DFT results

When IrCuZn4Si2 (P-6m2) is calculated with GGA-PBEsol, the elastic constant C33 is 236.1 GPa, the elastic constant C44 is 28.89 GPa, the Poisson's ratio (Voigt–Reuss–Hill average) is 0.376, the polycrystalline longitudinal sound velocity is 4.726 km s⁻¹, the polycrystalline transverse sound velocity is 2.108 km s⁻¹ and the elastic-constant Debye temperature T_D is 292.6 K.
We ran r²SCAN+rVV10 on RbGeP (R3m, no. 160) and found that its calculated direct gap E_g,dir is 1.141 eV.
When Zn3Cu (P63/mmc) is calculated with GGA-PBEsol, the phonon-induced electrical resistivity parallel to the basal plane at 300 K is 3.804 micro-ohm cm, the phonon contribution to the c-axis resistivity at 300 K is 3.575 micro-ohm cm, the λ is 0.270 and the electron mean free path at 300 K is 23.05 nm.
We ran MACE-MPA-0 (machine-learned potential) on intermetallic MnIrRhSn (Pmmm, no. 47) (remark: not the ground state) and found that its B_0 is 195 GPa.
We ran PET-OMAD-S (machine-learned potential) on CdBeSe2 (cadmium beryllium selenide) (Cm, no. 8) and found that its volume is 22 Å³/atom.
When Ba5P4 (Cmce) (+3% biaxial strain in the (001) plane, other dimensions held) is calculated with r²SCAN, the ε_∞ (isotropic average) is 7.923 and the zero-frequency electronic refractive index (directional average) is 2.815.
When Cs2Ag2HfSe4 (cesium silver hafnium selenide) (C222, no. 21) is calculated with rSCAN (remark: doubtful: it includes the strain energy of another functional's geometry), the heat of formation is -1.1 eV atom⁻¹.
We ran TPSSh on HgAlSbTe (R3m) and found that its calculated bandgap is 0.8 eV.
When intermetallic ZrRu4Ga3 (P4/mmm, no. 123) is calculated with HSE, the heat of formation is -0.6 eV atom⁻¹.
We ran WC on ordered In0.5Ga0.5As0.5Sb0.5 (R3m, no. 160) (remark: doubtful: it includes the strain energy of another functional's geometry) and found that its heat of formation is -0.1 eV atom⁻¹.
When Sr6SnSiNF (F-43m, no. 216) is calculated with SG4, the lowest zone-centre optic mode frequency (negative when imaginary) is -36.59 cm^-1.
When LaYLuF3Br6 (Cm, no. 8) is calculated with HSE06+D3(BJ), the B_0 is 26 GPa.
We ran GGA-PBEsol on Mg2BiAsP2 (P1, no. 1) and found that its orientationally averaged effective hole mass (harmonic average) is 0.412 m_0, its polycrystalline shear modulus in the Voigt-Reuss-Hill approximation is 15.48 GPa, its Young's modulus (Voigt–Reuss–Hill average) is 39.56 GPa, its highest Γ-point phonon frequency of the simulation cell is 415.0 cm^-1, its Poisson's ratio (Voigt–Reuss–Hill average) is 0.278 and its polycrystalline longitudinal sound velocity is 3.300 km s⁻¹.
We ran optPBE-vdW on intermetallic Fe3PbSn2 (P6/mmm, no. 191) (remark: not the ground state) and found that its volume is 19 Å³/atom.
We ran SOGGA on Au2InAg2Sb (P-4m2) and found that its heat of formation is 0.0 eV atom⁻¹.
We ran SG4 on intermetallic CaPdAl6 (P4/mmm, no. 123) (-0.8% biaxial strain in the (001) plane) and found that its calculated bandgap is 0.0 eV.
We ran r²SCAN on Rb2CdF2I2 (I4/mmm, no. 139) (-0.5% biaxial strain in the (001) plane) (remark: without LO-TO splitting) and found that its highest Γ-point phonon frequency is 207 cm^-1.
We ran HSE on BeCuP (F-43m) and found that its density ρ is 4.497 g/cc, its mean nearest-neighbour distance is 2.316 angstrom, its lattice constant a is 5.347 angstrom and its average nearest-neighbor distance at the 4-coordinate Be site is 2.316 angstrom.
We ran PET-MAD-S 1.6 (machine-learned potential) on In4SiGe3P4 (Cm) (remark: without LO-TO splitting) and found that its highest Γ-point phonon frequency is 369 cm^-1.
We ran GGA-PBEsol on Rb6OTe2 (Fm-3m, no. 225) and found that its static dielectric constant is 10.
We ran PET-OMAD-S (machine-learned potential) on intermetallic Pd2Cu2InSn (I4mm, no. 107) and found that its volume is 16 Å³/atom.
When Cd2Hg2STe3 (P3m1) is calculated with revM11, the calculated bandgap is 4.0 eV.
When In4N3P (Pm) is calculated with GGA-PBEsol, the volume is 18 Å³/atom.
When Hf3Si2 (hafnium silicide) (P4/mbm, no. 127) (-0.5% biaxial strain in the (001) plane) is calculated with HSE12s+SOC, the calculated bandgap is 0.0 eV.
We ran rVV10 on SnTe (R-3m) and found that its calculated bandgap is 0.0 eV. As measured, SnTe (phase not stated) has a band gap of 0.3 eV (4 K, approximate).
We ran PET-OMat-S (machine-learned potential) on Ti2PtSi2 (titanium platinum silicide) (P4/mbm, no. 127) and found that its heat of formation is -0.9 eV atom⁻¹.
We ran r²SCAN on intermetallic AuRhIn2 (P4/mmm, no. 123) and found that its ρλ perpendicular to the c-axis is 9.810 10⁻¹⁶ Ω m² and its (ρλ)_c is 11.90 10⁻¹⁶ Ω m².
When ordered AlAs0.6Sb0.4 (R3m, no. 160) is calculated with GGA-PBEsol, the orientationally averaged effective hole mass (harmonic average) is 0.217 m_0.
We ran EV93 on YScCu2O4 (yttrium scandium copper oxide) (P-3m1, no. 164) and found that its ε_∞ (isotropic average) is 5.271, its zero-frequency electronic refractive index (directional average) is 2.296 and its optical anisotropy Δn (n_e − n_o) is -0.162.
When MgCa2F6 (P-31m) (+3% uniaxial strain along [0001]) is calculated with r²SCAN, the average lateral strain is -0.860 %.
We ran GGA-PBEsol on HfTi4VN6 (hafnium titanium vanadium nitride) (P3m1, no. 156) and found that its elastic constant C33 is 508.5 GPa, its elastic constant C44 is 226.3 GPa, its Poisson's ratio (Voigt–Reuss–Hill average) is 0.237, its polycrystalline longitudinal sound velocity is 8.670 km s⁻¹, its polycrystalline transverse sound velocity is 5.088 km s⁻¹ and its elastic-constant Debye temperature T_D is 792.7 K.
We ran LDA on TiAuAl (Cmcm) and found that its calculated bandgap is 0.0 eV.